DFT results

Formula & Symmetry & Functional & Mean density of states in a window of roughly ±0.2 eV centred on E$_{F}$ [states/eV per atom] \\
\hline
orthorhombic SrCu$_{2}$O$_{3}$ & Cmmm & r²SCAN & 0.304 \\